Calculated properties

Within r2SCAN meta-GGA, HfMoTc [Cmcm] is found to have a calculated band gap of 0.0 eV. orthorhombic ScHfSi2 [No. 38] was studied in r2SCAN meta-GGA, where its density equals 6.68 g/cm³, its energy above competing phases equals 16 meV/atom, its cohesive energy equals 5.78 eV/atom and its states at Fermi level equals 0.37 per eV per atom. The (711) facet of orthorhombic Ni5Pt2 [No. 65] was studied in r2SCAN meta-GGA (remark: on (711), with the saddle 0.21 eV below the gas), where its barrier to splitting gaseous H2 in r2SCAN equals 0 eV. Within r2SCAN meta-GGA, GdPtZn2 [Cmcm] is found to have a bulk modulus of 97 GPa. beta-HfMo2O8 [No. 15] was studied in HSE06 hybrid DFT, where its least vertical distance from the electrons' band to the next, near its edge, in HSE06, up to 5 eV equals 0.28 eV. Within r2SCAN meta-GGA, hexagonal Ti16MnC8As7 [No. 187] (without spin polarization) is found to have a density of 5.70 g/cm³, a cohesive energy of 5.86 eV/atom and a states at Fermi level of 0.571 per eV per atom. Within HSEsol, triclinic Ag16In8Al8Se31S [No. 1] is found to have a volume of 25 Å³ per atom. Within r²SCAN+rVV10, rhombohedral Sb2AsTe [No. 166] is found to have a shear modulus of 15 GPa and a Young's modulus of 43 GPa. Within r²SCAN+rVV10, Ba5As2O2 [C2/m] is found to have a bulk modulus of 35 GPa. Within r2SCAN meta-GGA, a neutral N vacancy in AlHf3N2 [P63/mmc] (N-rich) is found to have a formation energy of 4.0 eV. Within r2SCAN meta-GGA, the (101) facet of tetragonal Ba4OF6 [No. 137] is found to have a surface energy of 0.5 J/m². The (0001) surface of Nb5Si3B [P63/mcm] was studied in r2SCAN meta-GGA, where its work function equals 3.5 eV.